Relaxed structures from a DFT study of Ni substituting for Ru at the metastable form of the coincidence interface of RuAl(110) with O-terminated α-quartz SiO2(0001)

They can include metastable forms and reference structures, such as a clean host or a free molecule. Learned potentials proposed many of the starting structures, and made any amorphous part.

A periodic cell (Al66NiO72Ru65Si30, net moment 3.9 μB), relaxed in r2SCAN with the first 38 atoms held:
234
Lattice="0 8.4365 0 -14.9137 0 0 -0.3775 -0.368 24.6038" pbc="T T T"
Si -12.149 1.539 21.187
Si -7.109 1.477 21.15
Si -4.589 5.694 21.161
Si -9.642 5.775 21.164
Si -2.191 1.655 21.312
Si -14.53 5.957 21.252
O -5.841 2.028 22.003
O -3.254 6.054 22.018
O -13.243 0.809 22.143
O -10.845 1.827 22.109
O -10.687 4.999 22.146
O -5.65 5.104 22.238
O -13.221 6.101 22.187
O -8.434 6.204 22.179
O -8.008 0.705 22.294
O -0.905 1.721 22.322
O -3.345 1.263 22.426
O -0.666 5.483 22.448
Al -5.066 1.272 23.49
Al -14.29 1.354 23.508
Al -2.251 5.518 23.451
Ru -9.938 3.483 23.61
Ru -6.444 3.463 23.625
Al -11.145 5.762 23.739
Ru -9.379 7.643 23.668
Ru -12.75 7.711 23.694
Ru -3.587 7.673 23.72
Al -10.987 1.09 23.755
Al -8.199 1.656 23.828
Ru -0.695 3.489 23.822
Al -8.128 5.328 23.751
Al -14.022 5.457 23.793
Ru -6.732 7.784 23.785
Al -2.129 1.328 23.922
Ru -3.637 3.45 23.909
Al -5.231 5.747 23.873
Ru -0.716 7.587 23.914
Ru -12.616 3.34 23.998
Ru -6.236 1.713 1.111
Ru -12.244 1.819 1.06
Ru -3.236 5.907 1.117
Ru -9.241 5.956 1.144
Ru -9.255 1.725 1.191
Ru -0.243 1.699 1.209
Ru -3.334 1.758 1.193
Al -7.758 3.842 1.173
Ru -12.213 5.905 1.172
Ru -6.295 5.965 1.186
Ru -0.338 6.008 1.153
Al -10.736 8.049 1.163
Al -4.75 8.052 1.209
Al -1.734 3.816 1.305
Al -13.831 3.886 1.343
Al -10.619 3.865 1.324
Al -4.842 3.865 1.26
Al -13.648 8.059 1.267
Al -7.778 8.064 1.268
Al -1.852 8.103 1.289
Al -13.679 1.727 3.333
Al -10.759 1.74 3.312
Al -7.726 1.711 3.3
Al -4.805 1.74 3.318
Al -1.785 1.721 3.309
Ru -12.224 3.845 3.342
Ru -3.276 3.83 3.325
Ru -6.29 3.851 3.313
Al -10.713 5.94 3.307
Al -4.739 5.94 3.268
Al -13.724 5.954 3.314
Al -7.79 5.969 3.302
Al -1.789 5.955 3.311
Ru -6.249 8.049 3.326
Ru -12.203 8.051 3.314
Ru -9.266 8.071 3.321
Ru -3.295 8.063 3.327
Ru -0.281 8.059 3.335
Ru -9.21 3.823 3.354
Ru -0.303 3.833 3.392
Ru -9.246 1.738 5.441
Ru -3.283 1.725 5.422
Ru -0.28 1.726 5.43
Al -10.763 3.829 5.449
Al -4.753 3.836 5.393
Ru -12.217 5.944 5.429
Ru -9.247 5.928 5.442
Ru -6.252 5.94 5.377
Ru -3.259 5.95 5.409
Ru -0.302 5.939 5.43
Al -10.736 8.051 5.448
Al -7.761 8.058 5.426
Al -4.755 8.06 5.435
Al -1.781 8.058 5.43
Ru -12.223 1.716 5.463
Ru -6.253 1.738 5.452
Al -13.681 3.833 5.479
Al -7.739 3.833 5.461
Al -1.8 3.831 5.472
Al -13.706 8.046 5.454
Al -4.749 5.96 7.417
Al -7.734 1.707 7.536
Al -1.793 1.737 7.481
Ru -3.317 3.83 7.542
Al -13.737 5.938 7.492
Al -10.741 5.931 7.536
Al -7.693 5.956 7.466
Ru -6.219 8.064 7.52
Ru -3.244 8.055 7.548
Al -13.729 1.712 7.576
Al -10.755 1.717 7.559
Al -4.73 1.713 7.597
Ru -12.21 3.828 7.645
Ru -9.221 3.826 7.589
Ru -6.219 3.815 7.561
Ru -0.276 3.825 7.555
Al -1.785 5.937 7.584
Ru -12.224 8.033 7.59
Ru -9.263 8.036 7.561
Ru -0.319 8.042 7.556
Al -1.798 3.964 9.491
Al -7.723 8.069 9.469
Ru -7.687 3.946 9.609
Ru -6.093 5.984 9.618
Al -13.754 8.071 9.553
Al -4.68 8.164 9.621
Ru -9.273 1.687 9.683
Al -13.78 3.738 9.699
Al -10.583 3.81 9.727
Al -4.774 3.751 9.715
Ru -12.318 5.886 9.736
Ru -3.436 5.941 9.674
Ru -9.156 5.958 9.683
Al -1.794 7.935 9.672
Al -10.839 8.029 9.71
Ru -12.254 1.694 9.837
Ru -6.269 1.718 9.78
Ru -0.443 1.717 9.782
Ru -3.113 1.756 9.795
Ru -0.195 5.923 9.825
Ni -6.569 8.186 11.478
Al -7.776 2.436 11.646
Ru -10.69 5.894 11.569
Ru -9.152 7.967 11.575
Ru -12.055 3.72 11.716
Al -1.916 5.731 11.691
Al -13.924 1.254 11.836
Al -4.667 1.626 11.79
Ru -10.709 1.8 11.811
Al -1.312 2.716 11.844
Al -7.362 5.792 11.818
Al -13.512 6.383 12.092
O -2.178 4.099 12.694
O -7.393 4.26 12.732
O -4.942 0.172 12.784
O -14.403 8.117 12.772
O -4.469 2.828 13.028
O -13.512 4.754 12.963
O -10.274 0.3 13.116
O -8.872 2.392 13.081
O -14.791 2.473 13.072
O -12.027 6.788 13.083
O -1.758 6.772 13.066
O -6.805 6.89 13.132
Si -3.403 3.714 13.784
Si -0.766 7.764 13.803
Si -8.318 3.65 13.935
Si -5.873 7.955 13.935
Si -13.988 3.602 13.997
Si -11.214 7.796 14.039
O -1.605 0.602 14.367
O -4.107 5.007 14.422
O -9.451 4.657 14.498
O -6.839 0.636 14.597
O -12.266 0.3 14.823
O -12.807 2.86 14.843
O -2.647 2.92 14.973
O -14.931 4.386 15.043
O -14.967 7.06 15.076
O -10.246 7.059 15.111
O -5.004 7.323 15.138
O -7.416 3.15 15.18
Si -2.049 1.57 15.597
Si -12.246 1.619 15.745
Si -9.601 5.719 15.725
Si -4.46 5.919 15.705
Si -7.022 1.7 15.787
Si -14.609 5.73 15.895
O -10.744 1.883 16.289
O -13.05 5.809 16.303
O -8.141 5.964 16.37
O -0.736 1.937 16.456
O -3.099 6.156 16.544
O -3.145 0.938 16.604
O -5.637 1.864 16.592
O -5.593 5.268 16.67
O -8.212 1.199 16.754
O -10.589 5.158 16.881
O -13.189 1.323 17.02
O -0.576 5.631 17.229
Si -9.66 1.435 17.421
Si -7.009 5.487 17.434
Si -4.463 1.24 17.497
Si -12.036 5.486 17.522
Si -14.665 1.48 17.64
Si -2.106 5.68 17.714
O -10.067 0.042 18.137
O -4.92 -0.153 18.16
O -7.434 4.107 18.173
O -2.504 4.208 18.22
O -0.283 0.09 18.267
O -12.565 4.188 18.324
O -9.576 2.613 18.522
O -11.977 6.741 18.54
O -6.89 6.637 18.566
O -4.172 2.282 18.704
O -14.618 2.594 18.81
O -2.136 6.731 18.943
Si -8.505 3.564 19.27
Si -5.933 7.716 19.285
Si -11.026 7.831 19.27
Si -3.418 3.536 19.359
Si -13.57 3.639 19.461
Si -1.139 7.879 19.471
O -6.795 0.479 19.921
O -11.902 0.585 19.907
O -4.43 4.632 19.948
O -9.25 4.826 19.925
O -14.426 4.844 20.104
O -2.073 0.546 20.173
O -7.818 2.753 20.472
O -10.215 7.124 20.471
O -5.106 7.063 20.493
O -12.736 2.942 20.643
O -2.491 3.062 20.607
O -15.031 7.325 20.587

A periodic cell (Al66NiO72Ru65Si30, net moment 1.2 μB), relaxed in r2SCAN with the first 38 atoms held:
234
Lattice="0 8.4365 0 -14.9137 0 0 -0.3775 -0.368 24.6038" pbc="T T T"
Si -12.149 1.539 21.187
Si -7.109 1.477 21.15
Si -4.589 5.694 21.161
Si -9.642 5.775 21.164
Si -2.191 1.655 21.312
Si -14.53 5.957 21.252
O -5.841 2.028 22.003
O -3.254 6.054 22.018
O -13.243 0.809 22.143
O -10.845 1.827 22.109
O -10.687 4.999 22.146
O -5.65 5.104 22.238
O -13.221 6.101 22.187
O -8.434 6.204 22.179
O -8.008 0.705 22.294
O -0.905 1.721 22.322
O -3.345 1.263 22.426
O -0.666 5.483 22.448
Al -5.066 1.272 23.49
Al -14.29 1.354 23.508
Al -2.251 5.518 23.451
Ru -9.938 3.483 23.61
Ru -6.444 3.463 23.625
Al -11.145 5.762 23.739
Ru -9.379 7.643 23.668
Ru -12.75 7.711 23.694
Ru -3.587 7.673 23.72
Al -10.987 1.09 23.755
Al -8.199 1.656 23.828
Ru -0.695 3.489 23.822
Al -8.128 5.328 23.751
Al -14.022 5.457 23.793
Ru -6.732 7.784 23.785
Al -2.129 1.328 23.922
Ru -3.637 3.45 23.909
Al -5.231 5.747 23.873
Ru -0.716 7.587 23.914
Ru -12.616 3.34 23.998
Ru -6.24 1.716 1.113
Ru -12.249 1.821 1.059
Ru -3.241 5.906 1.118
Ru -9.244 5.959 1.144
Ru -9.258 1.727 1.189
Ru -0.249 1.702 1.209
Ru -3.339 1.762 1.19
Al -7.762 3.844 1.171
Ru -12.218 5.906 1.172
Ru -6.3 5.967 1.187
Ru -0.343 6.007 1.153
Al -10.742 8.05 1.159
Al -4.755 8.054 1.206
Al -1.739 3.818 1.307
Al -13.836 3.888 1.343
Al -10.622 3.868 1.323
Al -4.85 3.868 1.264
Al -13.655 8.06 1.262
Al -7.78 8.067 1.263
Al -1.858 8.104 1.284
Al -13.692 1.73 3.33
Al -10.766 1.744 3.305
Al -7.735 1.714 3.297
Al -4.812 1.746 3.317
Al -1.798 1.726 3.308
Ru -12.232 3.848 3.34
Ru -3.289 3.835 3.329
Ru -6.304 3.857 3.321
Al -10.719 5.943 3.305
Al -4.752 5.945 3.276
Al -13.733 5.956 3.314
Al -7.801 5.976 3.307
Al -1.8 5.957 3.313
Ru -12.216 8.053 3.304
Ru -9.276 8.074 3.308
Ru -6.257 8.055 3.317
Ru -3.3 8.066 3.319
Ru -0.294 8.061 3.329
Ru -9.215 3.828 3.354
Ru -0.312 3.836 3.393
Ru -12.236 1.718 5.449
Ru -9.26 1.746 5.434
Ru -6.266 1.747 5.45
Ru -3.297 1.734 5.423
Ru -0.299 1.73 5.427
Al -10.77 3.832 5.446
Al -4.773 3.847 5.406
Ru -12.223 5.944 5.428
Ru -6.277 5.949 5.388
Ru -0.313 5.94 5.431
Ru -3.274 5.954 5.413
Al -13.727 8.047 5.437
Al -10.755 8.057 5.418
Al -7.779 8.065 5.402
Al -4.756 8.064 5.411
Al -1.795 8.062 5.427
Al -13.692 3.835 5.476
Al -7.76 3.843 5.478
Al -1.817 3.836 5.472
Ru -9.268 5.934 5.457
Al -4.773 5.967 7.427
Al -7.75 1.732 7.521
Al -1.809 1.74 7.485
Ru -3.333 3.842 7.549
Ru -0.294 3.829 7.547
Al -13.733 5.933 7.49
Al -7.733 5.971 7.503
Ru -12.253 8.04 7.547
Ru -9.297 8.055 7.51
Ru -6.221 8.083 7.473
Ru -3.262 8.065 7.541
Al -13.749 1.714 7.555
Al -10.772 1.722 7.553
Al -4.749 1.739 7.597
Ru -12.212 3.822 7.626
Ru -9.251 3.835 7.615
Ru -6.252 3.843 7.584
Al -10.764 5.938 7.59
Al -1.804 5.941 7.584
Ru -0.336 8.04 7.551
Al -7.744 8.079 9.341
Al -1.813 3.955 9.49
Ru -7.737 3.963 9.636
Al -10.88 8.005 9.647
Al -13.764 8.078 9.554
Al -4.71 8.171 9.6
Ru -9.283 1.716 9.671
Al -13.787 3.722 9.666
Al -4.802 3.781 9.726
Ru -12.397 5.892 9.749
Ru -6.122 6.02 9.654
Ru -3.447 5.954 9.677
Al -1.812 7.946 9.666
Ru -12.266 1.68 9.78
Ru -6.289 1.735 9.784
Ru -0.44 1.712 9.772
Ru -3.141 1.764 9.806
Al -10.624 3.885 9.783
Ru -0.212 5.914 9.784
Ru -9.178 6.008 9.753
Ru -6.81 -0.173 11.533
Ru -9.112 7.959 11.527
Ni -10.778 5.969 11.618
Al -7.847 2.443 11.685
Ru -12.166 3.611 11.673
Al -1.924 5.713 11.672
Al -13.88 1.297 11.848
Al -4.641 1.62 11.81
Ru -10.73 1.756 11.777
Al -1.344 2.672 11.839
Al -7.23 5.698 11.883
Al -13.387 6.362 12.114
O -7.4 4.15 12.745
O -2.189 4.087 12.674
O -4.964 0.146 12.784
O -14.331 8.108 12.764
O -13.539 4.728 12.943
O -10.263 0.219 13.04
O -1.679 6.746 13.036
O -14.842 2.449 13.089
O -8.966 2.38 13.122
O -4.474 2.81 13.062
O -11.93 6.676 13.137
O -6.693 6.72 13.272
Si -3.387 3.696 13.791
Si -0.7 7.742 13.787
Si -13.995 3.572 13.983
Si -8.348 3.602 13.974
Si -11.153 7.75 14.045
Si -5.827 7.895 13.984
O -1.576 0.551 14.367
O -4.072 4.991 14.443
O -9.423 4.662 14.532
O -6.822 0.553 14.646
O -12.203 0.276 14.803
O -12.805 2.824 14.821
O -2.607 2.886 14.95
O -14.905 4.365 15.056
O -14.91 7.036 15.065
O -10.155 7.087 15.134
O -7.424 3.088 15.193
O -4.89 7.339 15.172
Si -2.012 1.539 15.585
Si -12.214 1.598 15.723
Si -4.396 5.91 15.728
Si -7.005 1.649 15.808
Si -9.546 5.732 15.752
Si -14.562 5.71 15.893
O -10.715 1.88 16.274
O -12.998 5.78 16.29
O -0.696 1.91 16.435
O -8.08 5.955 16.382
O -3.026 6.13 16.548
O -3.109 0.934 16.61
O -5.612 1.843 16.591
O -5.537 5.272 16.693
O -8.189 1.162 16.787
O -10.537 5.188 16.913
O -13.152 1.295 17.004
O -0.512 5.629 17.242
Si -9.645 1.432 17.423
Si -4.428 1.238 17.499
Si -12.001 5.489 17.529
Si -6.958 5.482 17.453
Si -14.625 1.473 17.627
Si -2.041 5.671 17.729
O -10.066 0.05 18.149
O -4.882 -0.148 18.181
O -7.394 4.107 18.194
O -2.449 4.205 18.245
O -15.16 0.096 18.279
O -12.521 4.195 18.342
O -9.557 2.629 18.504
O -11.98 6.753 18.537
O -6.855 6.64 18.576
O -4.148 2.298 18.691
O -14.583 2.606 18.778
O -2.097 6.732 18.945
Si -8.491 3.57 19.27
Si -5.909 7.727 19.294
Si -11.028 7.835 19.273
Si -3.399 3.546 19.361
Si -13.551 3.648 19.458
Si -1.115 7.891 19.475
O -6.784 0.488 19.918
O -11.907 0.589 19.906
O -4.418 4.646 19.936
O -9.24 4.832 19.923
O -14.419 4.85 20.098
O -2.061 0.557 20.164
O -7.827 2.75 20.479
O -10.221 7.124 20.474
O -5.098 7.075 20.513
O -2.496 3.068 20.623
O -15.021 7.335 20.603
O -12.739 2.944 20.651

A periodic cell (Al66NiO72Ru65Si30, net moment 4.9 μB), relaxed in r2SCAN with the first 38 atoms held:
234
Lattice="0 8.4365 0 -14.9137 0 0 -0.3775 -0.368 24.6038" pbc="T T T"
Si -12.149 1.539 21.187
Si -7.109 1.477 21.15
Si -4.589 5.694 21.161
Si -9.642 5.775 21.164
Si -2.191 1.655 21.312
Si -14.53 5.957 21.252
O -5.841 2.028 22.003
O -3.254 6.054 22.018
O -13.243 0.809 22.143
O -10.845 1.827 22.109
O -10.687 4.999 22.146
O -5.65 5.104 22.238
O -13.221 6.101 22.187
O -8.434 6.204 22.179
O -8.008 0.705 22.294
O -0.905 1.721 22.322
O -3.345 1.263 22.426
O -0.666 5.483 22.448
Al -5.066 1.272 23.49
Al -14.29 1.354 23.508
Al -2.251 5.518 23.451
Ru -9.938 3.483 23.61
Ru -6.444 3.463 23.625
Al -11.145 5.762 23.739
Ru -9.379 7.643 23.668
Ru -12.75 7.711 23.694
Ru -3.587 7.673 23.72
Al -10.987 1.09 23.755
Al -8.199 1.656 23.828
Ru -0.695 3.489 23.822
Al -8.128 5.328 23.751
Al -14.022 5.457 23.793
Ru -6.732 7.784 23.785
Al -2.129 1.328 23.922
Ru -3.637 3.45 23.909
Al -5.231 5.747 23.873
Ru -0.716 7.587 23.914
Ru -12.616 3.34 23.998
Ru -6.238 1.713 1.112
Ru -12.246 1.818 1.06
Ru -3.237 5.904 1.116
Ru -9.243 5.956 1.144
Ru -9.257 1.724 1.19
Ru -0.246 1.699 1.209
Ru -3.337 1.759 1.191
Al -7.761 3.842 1.173
Ru -12.216 5.904 1.172
Ru -6.297 5.964 1.186
Ru -0.34 6.005 1.153
Al -10.74 8.048 1.159
Al -4.752 8.051 1.206
Al -1.736 3.815 1.307
Al -13.833 3.885 1.345
Al -10.621 3.865 1.324
Al -4.847 3.865 1.262
Al -13.653 8.058 1.264
Al -7.778 8.064 1.264
Al -1.854 8.102 1.285
Al -13.686 1.728 3.331
Al -10.765 1.741 3.309
Al -7.731 1.711 3.298
Al -4.807 1.742 3.317
Al -1.793 1.723 3.308
Ru -12.228 3.846 3.344
Ru -3.283 3.832 3.326
Ru -6.297 3.853 3.317
Al -10.721 5.94 3.306
Al -4.743 5.942 3.27
Al -13.731 5.954 3.315
Al -7.792 5.971 3.3
Al -1.795 5.955 3.312
Ru -12.211 8.052 3.305
Ru -9.272 8.071 3.311
Ru -6.251 8.051 3.317
Ru -3.296 8.063 3.32
Ru -0.289 8.059 3.331
Ru -9.214 3.824 3.356
Ru -0.308 3.834 3.394
Ru -9.257 1.746 5.436
Ru -6.258 1.744 5.449
Ru -3.291 1.73 5.424
Ru -0.291 1.73 5.427
Al -4.76 3.841 5.401
Ru -12.227 5.945 5.43
Ru -9.253 5.928 5.437
Ru -6.258 5.944 5.379
Ru -0.311 5.939 5.43
Ru -3.265 5.952 5.414
Al -13.719 8.047 5.442
Al -10.753 8.053 5.422
Al -7.77 8.062 5.401
Al -4.749 8.062 5.415
Al -1.789 8.062 5.427
Ru -12.233 1.719 5.457
Al -13.685 3.836 5.483
Al -10.769 3.832 5.459
Al -7.749 3.837 5.47
Al -1.812 3.834 5.472
Al -4.757 5.962 7.432
Al -7.745 1.721 7.522
Al -1.804 1.74 7.485
Ru -0.29 3.83 7.549
Al -13.75 5.938 7.497
Al -10.739 5.935 7.532
Al -7.704 5.959 7.466
Ru -9.287 8.047 7.51
Ru -6.213 8.075 7.478
Ru -3.253 8.06 7.545
Al -13.742 1.72 7.564
Al -10.771 1.727 7.557
Al -4.741 1.728 7.598
Ru -9.229 3.83 7.62
Ru -6.235 3.827 7.571
Ru -3.324 3.838 7.551
Al -1.795 5.942 7.593
Ru -12.246 8.04 7.568
Ru -0.33 8.045 7.551
Ru -12.212 3.834 7.661
Al -7.742 8.034 9.344
Al -1.805 3.957 9.497
Al -13.769 8.06 9.548
Ru -7.695 3.931 9.637
Ru -6.122 5.991 9.64
Al -10.851 8.028 9.638
Al -4.702 8.148 9.603
Ru -9.283 1.683 9.67
Al -13.807 3.748 9.677
Al -4.797 3.771 9.719
Ru -12.298 5.878 9.723
Ru -3.427 5.946 9.693
Ru -9.162 5.963 9.696
Al -1.803 7.947 9.673
Ru -12.29 1.69 9.841
Ru -6.295 1.704 9.789
Ru -0.447 1.718 9.777
Ru -3.147 1.758 9.798
Al -10.598 3.81 9.796
Ru -0.203 5.922 9.837
Ru -6.879 -0.151 11.542
Ni -12.165 3.669 11.591
Ru -10.708 5.963 11.566
Ru -9.165 8.027 11.577
Al -7.88 2.438 11.693
Al -1.875 5.732 11.71
Al -13.921 1.244 11.847
Al -4.638 1.612 11.81
Ru -10.787 1.681 11.76
Al -1.307 2.707 11.845
Al -7.168 5.675 11.886
Al -13.495 6.257 12.036
O -2.175 4.093 12.693
O -4.982 0.143 12.77
O -7.4 4.145 12.765
O -14.413 8.144 12.771
O -13.374 4.607 12.854
O -10.333 0.245 13.104
O -9.019 2.407 13.11
O -14.793 2.451 13.071
O -4.442 2.79 13.068
O -12.072 6.733 13.111
O -1.75 6.769 13.09
O -6.706 6.736 13.265
Si -3.383 3.708 13.8
Si -0.752 7.778 13.805
Si -13.926 3.563 13.953
Si -8.378 3.603 13.974
Si -5.835 7.908 13.979
Si -11.259 7.749 14.057
O -1.613 0.604 14.375
O -4.105 5 14.422
O -9.449 4.673 14.523
O -6.832 0.561 14.648
O -12.781 2.819 14.837
O -12.284 0.265 14.853
O -14.855 4.429 14.945
O -2.612 2.943 14.996
O -14.953 7.084 15.09
O -10.255 7.055 15.123
O -7.47 3.081 15.202
O -4.897 7.351 15.165
Si -2.023 1.58 15.607
Si -9.592 5.73 15.75
Si -4.423 5.914 15.714
Si -12.225 1.595 15.757
Si -7.02 1.651 15.815
Si -14.573 5.735 15.865
O -10.714 1.851 16.279
O -13.017 5.815 16.291
O -0.695 1.94 16.446
O -8.13 5.98 16.382
O -3.06 6.116 16.549
O -3.115 0.962 16.63
O -5.623 1.857 16.589
O -5.583 5.283 16.663
O -8.188 1.146 16.805
O -10.569 5.168 16.915
O -13.155 1.33 17.049
O -0.54 5.572 17.195
Si -9.647 1.414 17.433
Si -6.995 5.494 17.438
Si -4.447 1.246 17.505
Si -12.03 5.487 17.53
Si -14.641 1.482 17.645
Si -2.058 5.65 17.712
O -4.901 -0.148 18.17
O -10.073 0.029 18.151
O -7.426 4.113 18.173
O -2.469 4.188 18.238
O -15.177 0.091 18.267
O -12.567 4.187 18.32
O -9.567 2.611 18.516
O -6.871 6.64 18.572
O -11.992 6.737 18.555
O -4.178 2.293 18.712
O -14.614 2.592 18.819
O -2.088 6.715 18.928
Si -8.5 3.567 19.267
Si -5.92 7.722 19.29
Si -11.036 7.826 19.28
Si -3.412 3.539 19.365
Si -13.567 3.641 19.463
Si -1.122 7.883 19.471
O -6.79 0.482 19.921
O -11.91 0.585 19.909
O -4.423 4.645 19.939
O -9.248 4.828 19.923
O -14.426 4.847 20.102
O -2.066 0.547 20.167
O -7.817 2.753 20.47
O -10.222 7.124 20.48
O -5.1 7.07 20.503
O -12.731 2.946 20.645
O -2.498 3.065 20.62
O -15.022 7.332 20.596

A periodic cell (Al66NiO72Ru65Si30), relaxed in r2SCAN with the first 38 atoms held:
234
Lattice="0 8.4365 0 -14.9137 0 0 -0.3775 -0.368 24.6038" pbc="T T T"
Si -12.149 1.539 21.187
Si -7.109 1.477 21.15
Si -4.589 5.694 21.161
Si -9.642 5.775 21.164
Si -2.191 1.655 21.312
Si -14.53 5.957 21.252
O -5.841 2.028 22.003
O -3.254 6.054 22.018
O -13.243 0.809 22.143
O -10.845 1.827 22.109
O -10.687 4.999 22.146
O -5.65 5.104 22.238
O -13.221 6.101 22.187
O -8.434 6.204 22.179
O -8.008 0.705 22.294
O -0.905 1.721 22.322
O -3.345 1.263 22.426
O -0.666 5.483 22.448
Al -5.066 1.272 23.49
Al -14.29 1.354 23.508
Al -2.251 5.518 23.451
Ru -9.938 3.483 23.61
Ru -6.444 3.463 23.625
Al -11.145 5.762 23.739
Ru -9.379 7.643 23.668
Ru -12.75 7.711 23.694
Ru -3.587 7.673 23.72
Al -10.987 1.09 23.755
Al -8.199 1.656 23.828
Ru -0.695 3.489 23.822
Al -8.128 5.328 23.751
Al -14.022 5.457 23.793
Ru -6.732 7.784 23.785
Al -2.129 1.328 23.922
Ru -3.637 3.45 23.909
Al -5.231 5.747 23.873
Ru -0.716 7.587 23.914
Ru -12.616 3.34 23.998
Ru -6.235 1.712 1.111
Ru -12.242 1.82 1.059
Ru -3.236 5.908 1.119
Ru -9.238 5.957 1.145
Ru -9.253 1.725 1.191
Ru -0.242 1.7 1.207
Ru -3.333 1.76 1.193
Al -7.754 3.842 1.171
Ru -12.211 5.906 1.171
Ru -6.294 5.966 1.187
Ru -0.337 6.009 1.153
Al -10.733 8.049 1.162
Al -4.747 8.052 1.21
Al -1.734 3.818 1.304
Al -13.83 3.888 1.341
Al -10.616 3.867 1.322
Al -4.841 3.865 1.26
Al -13.645 8.06 1.263
Al -7.776 8.064 1.268
Al -1.855 8.104 1.29
Al -13.676 1.73 3.328
Al -10.752 1.743 3.313
Al -7.723 1.711 3.304
Al -4.801 1.74 3.318
Al -1.784 1.721 3.308
Ru -12.219 3.848 3.337
Ru -6.289 3.847 3.314
Ru -3.274 3.831 3.324
Al -10.71 5.942 3.307
Al -4.741 5.939 3.273
Al -13.72 5.956 3.311
Al -7.783 5.97 3.304
Al -1.788 5.956 3.313
Ru -12.2 8.055 3.307
Ru -9.26 8.073 3.321
Ru -6.246 8.051 3.326
Ru -3.298 8.062 3.331
Ru -0.277 8.061 3.327
Ru -9.205 3.825 3.35
Ru -0.3 3.836 3.389
Ru -9.24 1.744 5.445
Ru -3.28 1.721 5.42
Ru -0.273 1.732 5.425
Al -10.753 3.835 5.447
Al -4.748 3.839 5.388
Ru -12.214 5.948 5.428
Ru -9.242 5.937 5.439
Ru -6.251 5.941 5.388
Ru -0.294 5.941 5.426
Ru -3.257 5.955 5.413
Al -13.701 8.051 5.443
Al -10.736 8.058 5.436
Al -7.751 8.063 5.438
Al -1.767 8.063 5.415
Ru -12.219 1.722 5.455
Ru -6.246 1.735 5.457
Al -13.674 3.838 5.47
Al -7.736 3.835 5.457
Al -1.796 3.833 5.468
Al -4.769 8.059 5.451
Al -4.749 5.963 7.431
Al -7.725 1.715 7.537
Al -1.783 1.748 7.478
Ru -6.211 3.817 7.548
Ru -3.308 3.83 7.537
Ru -0.258 3.83 7.548
Al -13.729 5.947 7.5
Al -10.741 5.939 7.532
Al -7.701 5.968 7.47
Ru -3.221 8.059 7.529
Ru -0.312 8.051 7.545
Al -13.715 1.718 7.57
Al -10.755 1.733 7.554
Al -4.728 1.715 7.592
Ru -12.206 3.837 7.633
Ru -9.205 3.836 7.594
Al -1.771 5.935 7.577
Ru -12.223 8.043 7.575
Ru -9.279 8.053 7.554
Ru -6.227 8.056 7.567
Al -1.772 3.972 9.481
Al -13.742 8.078 9.55
Al -7.848 8.165 9.496
Ru -7.646 4.033 9.606
Al -4.558 8.223 9.584
Ru -9.281 1.748 9.7
Al -4.774 3.74 9.687
Al -13.764 3.765 9.705
Al -10.599 3.856 9.702
Ru -12.292 5.915 9.738
Ru -3.405 5.935 9.656
Ru -9.198 5.985 9.679
Ru -6.074 6.026 9.696
Al -1.767 7.961 9.666
Al -10.835 8.06 9.701
Ru -12.248 1.71 9.835
Ru -6.273 1.715 9.798
Ru -0.412 1.73 9.762
Ru -3.088 1.798 9.819
Ru -0.201 5.941 9.824
Ru -6.328 7.765 11.315
Ni -9.214 7.866 11.533
Al -7.767 2.592 11.628
Ru -10.727 5.836 11.628
Ru -12.021 3.68 11.701
Al -1.888 5.73 11.697
Al -13.946 1.272 11.832
Al -4.692 1.649 11.792
Ru -10.608 1.771 11.774
Al -1.359 2.699 11.825
Al -7.749 5.793 11.905
Al -13.52 6.364 12.072
O -2.197 4.102 12.689
O -5.078 0.205 12.82
O -7.477 4.258 12.774
O -14.41 8.136 12.767
O -13.519 4.741 12.937
O -10.174 0.196 13.004
O -8.837 2.318 13.083
O -14.826 2.473 13.064
O -4.482 2.815 13.063
O -12.038 6.776 13.079
O -1.759 6.774 13.073
O -6.834 6.823 13.181
Si -3.407 3.715 13.793
Si -0.763 7.773 13.801
Si -14.002 3.601 13.974
Si -8.364 3.58 13.978
Si -11.15 7.787 13.973
Si -5.956 7.929 13.999
O -1.617 0.6 14.37
O -4.11 5.012 14.426
O -9.503 4.574 14.546
O -12.167 0.342 14.742
O -6.935 0.57 14.68
O -12.819 2.861 14.824
O -2.645 2.927 14.982
O -14.933 4.396 15.025
O -10.222 7.028 15.069
O -14.957 7.071 15.073
O -7.431 3.113 15.205
O -5.018 7.32 15.154
Si -2.046 1.574 15.599
Si -12.228 1.624 15.71
Si -9.611 5.697 15.729
Si -4.464 5.912 15.715
Si -7.045 1.676 15.842
Si -14.608 5.734 15.884
O -10.743 1.911 16.298
O -13.051 5.807 16.303
O -8.137 5.938 16.348
O -0.73 1.938 16.452
O -3.138 0.939 16.612
O -5.633 1.842 16.59
O -3.107 6.158 16.552
O -5.596 5.252 16.674
O -8.218 1.215 16.841
O -10.589 5.188 16.912
O -13.186 1.277 16.965
O -0.579 5.63 17.216
Si -7.016 5.474 17.43
Si -4.456 1.233 17.505
Si -9.69 1.445 17.452
Si -12.049 5.492 17.532
Si -14.647 1.464 17.62
Si -2.104 5.68 17.715
O -10.105 0.038 18.132
O -4.918 -0.159 18.166
O -7.453 4.095 18.166
O -2.501 4.207 18.221
O -15.187 0.082 18.258
O -12.563 4.185 18.325
O -9.616 2.617 18.562
O -6.896 6.633 18.554
O -12.011 6.739 18.56
O -4.175 2.283 18.706
O -14.587 2.576 18.792
O -2.13 6.731 18.942
Si -8.517 3.562 19.277
Si -5.941 7.711 19.283
Si -11.047 7.825 19.276
Si -3.417 3.537 19.359
Si -13.567 3.635 19.462
Si -1.132 7.881 19.467
O -6.8 0.476 19.92
O -11.915 0.586 19.907
O -4.43 4.634 19.946
O -9.243 4.835 19.925
O -14.43 4.837 20.105
O -2.064 0.55 20.168
O -7.817 2.753 20.472
O -10.223 7.123 20.47
O -5.115 7.059 20.492
O -12.735 2.945 20.649
O -2.492 3.062 20.607
O -15.025 7.325 20.584
